DFT results

| Crystal | Space group | Case | Functional | Remark | Result |
|---|---|---|---|---|---|
| silicon vacancy (V_Si) in the vicinity of the Si(001)-Si₃N₄ interface | - | site with 4 bonded Si neighbours, 5.4 Å into Si from interface 1 | HISS | one site in one model; the same calculation in HSE06 missed its lab check | (+2/+1) charge transition level above the Si VBM 0.02 eV; (+1/0) charge transition level above the Si VBM 0.12 eV; (0/-1) charge transition level above the Si VBM 1.17 eV |
| elementary step TaCl₅* → TaCl₄* + Cl* on the Al termination of Al₃Ta(110) at 17.9 nm⁻² Ta precoverage | - | simulation cell of 1.4 nm² in the surface plane | rev-vdW-DF2 | this method missed its lab check on clean surfaces' barriers; an adsorbed state may be short-lived; it may split as it lands; further bonds break past the saddle | reaction barrier measured from the adsorbed reactant 0.03 eV |
| RhAl | #221 | random substitution of aluminum by silicon, c = 11.8/100 per lattice site, or 24% relative to Al sites only | PBEsol | a cell changed shape, which a film might not allow | DOS at EF 0.45 states/(eV atom) |
| gaseous IrO(C2H4)(acac) | - | acac: acetylacetonate | ωB97X-D3(BJ) | - | electric dipole magnitude 4.79 D |
| NiSi₂ | #225 | CaF2-type, under uniaxial tensile stress along [100] | r²SCAN | past the first instability in r2SCAN | lateral strain in the [010] direction at 40% elongation -9.3 %; lateral strain in the [010] direction at 42.5% elongation -9.6 %; lateral strain in the [010] direction at 45% elongation -9.9 %; lateral strain in the [010] direction at 47.5% elongation -10.1 %; lateral strain in the [010] direction at 50% elongation -10.3 %; lateral strain in the [010] direction at 52.5% elongation -10.5 % |
| Ti–CH₃CH(CH₃)O bond scission in surface-bound Ti(CH₃CH(CH₃)O)4, yielding Ti(CH₃CH(CH₃)O)3* and CH₃CH(CH₃)O*, on the Si-terminated (111) facet of C54-phase TiSi₂ with 7.7 coadsorbed Cl atoms per nm² | - | simulation cell of 1.82 nm² in the surface plane | RPBE//rev-vdW-DF2 | the surface itself rearranges; the layer rearranges into a higher form than its reference, and a lower one may exist; may include a further rebuilding of the surface; any barrier to entering the layer is left out | apparent activation barrier, referenced to the gas-phase reactant 3.79 eV |
| 4H-SiC | #186 | pair made of vanadium at the silicon position and phosphorus at the carbon position, 4H polytype, charge +2, C3v symmetry, atom: the defect's P, with 3 Si and 1 V as neighbours | r²SCAN | - | on-site force constant along the stiffest axis (all other atoms fixed) 22.8 eV/Å²; intermediate principal value of the onsite force-constant tensor Φii (all other atoms clamped) 22.5 eV/Å²; self-force constant along the softest principal axis with the rest of the lattice frozen 20.2 eV/Å² |
| the reaction Si3H8* → SiH3SiH2SiH2* + H* on Si-terminated NbSi2(10-12) precovered with 13.7 Si per nm² | - | 1.53 nm² cell | harmonic transition-state theory on RPBE//rev-vdW-DF2 | the layer has a lower arrangement that the search missed; the reactant is unbound in this method, so this means little | 200 °C forward rate constant, log10(k/s⁻¹) 4.0; 300 °C forward rate constant, log10(k/s⁻¹) 5.3; 400 °C forward rate constant, log10(k/s⁻¹) 6.3 |
| α-cristobalite SiO2(101) with 4.9 single silanols per nm² | - | etch step (*O)SiF(CH3)2 + HCl(g) → *OH + SiClF(CH3)2(g) (HCl breaking the last Si-O back bond), 1.63 nm² cell | transition-state theory on HSE06-D3(BJ)//r²SCAN+rVV10 | r2SCAN+rVV10 missed its lab check on barriers | log10(r/s⁻¹) for barrier crossing per vacant site from the gas at 1 Torr and 25 °C -13.3; log10(r/s⁻¹) for barrier crossing per vacant site from the gas at 1 Torr and 250 °C -6.5; log10(r/s⁻¹) for barrier crossing per vacant site from the gas at 1 Torr and 600 °C -2.7; log₁₀[k(25 °C)/s⁻¹] for reaction from the adsorbed complex -10.2; log₁₀[k(250 °C)/s⁻¹] for reaction from the adsorbed complex -0.7; log₁₀[k(600 °C)/s⁻¹] for reaction from the adsorbed complex 4.4 |
| V_O with added H near the a-La₂O₃/a-HfO₂ interface | - | at a depth of 0.5 Å in amorphous HfO₂ from interface 1 | HSE06 | one site in one model; the passivant doesn't stay bonded at the defect; includes a wider rearrangement of the stack; this method missed its lab check | trap energy ET − EV for the +3/+1 transition, with respect to the a-La₂O₃ valence band 2.64 eV |
| quartz-type GeO₂ | - | pair made of silicon at the germanium position and hafnium at the germanium position (Si_Ge–Hf_Ge), charge +1, spin 1/2, about C1 symmetry, nucleus: Ge with 4 O at 1.73 to 1.74 Å, 4.4 Å from the atom with the most spin | DD-PBE0 on HSE06 geometries | HSE06, which gave the structure, may spread the hole too far; the isotropic part lacks core polarization | a_iso(⁷³Ge) 0.97 MHz; b(⁷³Ge) (hyperfine tensor with A∥ = a + 2b) -0.03 MHz |
| aqueous equilibrium [CeF(H2O)7]³⁺ + F⁻ ⇌ [CeF2(H2O)7]²⁺ | - | - | ωB97M-V/SMD//B3LYP-D4 with no outer waters | this method missed its lab check; the method's mean absolute error on like measurements is 9.3 log units | log10 of the stability constant at 25 °C 23.3; standard Gibbs free energy change for the reaction at 25 °C -133.2 kJ/mol |
| ferroelectric Pca2_1 Hf₀.₅Zr₀.₅O₂(001) film sandwiched between Mo(110) electrodes under short-circuit conditions | - | 8-cation-layer ordered-alloy film, bcc-Mo electrodes strained to the film lattice, monodomain, sharp interfaces, P relative to cubic fluorite, topmost cation layer fully substituted with Sc, 1/2 O vacancies at the top interface per cation in that layer, P pointing toward the top electrode | HSE06 band edges on the r²SCAN+rVV10 line-up | this method missed its lab check; the film became distorted at an interface | Schottky barrier for electrons ΦBn (P away from the contact) 1.91 eV; Φn (P pointing toward the interface) 1.22 eV; Schottky barrier for holes ΦBp (P away from the contact) 3.84 eV; EF − EV at the interface that the polarisation points towards 4.52 eV |
| α-Al2O3 | R-3c | C on Al's site next to La on Al's site, charge +1, atom: O with 1 C at 1.29 Å, 1 Al at 2.02 Å and 1 La at 2.58 Å, 1.3 Å from the defect | r²SCAN | - | ground-state q_Bader(O) -1.36 e; change in O Bader charge relative to the perfect crystal 0.31 e |
| NiAl | #221 | Mn substituting for Al at the (112) antiphase boundary, 1/2[111̄] translation across the fault plane | r²SCAN | this method probably overstates the magnetism | Bader charge of Mn at the site nearest the fault plane 0.34 e; nearest-neighbour distance of Mn at the site closest to the fault plane 2.474 Å; Bader charge on Mn in the bulk-like region far from the fault 0.60 e; shortest interatomic distance to Mn at a site far from the fault 2.514 Å; relaxation volume at a bulk-like site far from the fault plane 1.2 Å³ |
| Σ5 (210)[001] symmetric tilt GB in CsCl-type RuAl with Co on Al sites | - | areal solute density 2.51 atoms/nm² | r²SCAN | - | shortest cobalt-ruthenium distance 2.53 Å; shortest cobalt-aluminum distance 2.70 Å; min. Co-Co interatomic distance, d_min 2.98 Å; dilation normal to the GB plane relative to the clean GB 0.00 Å |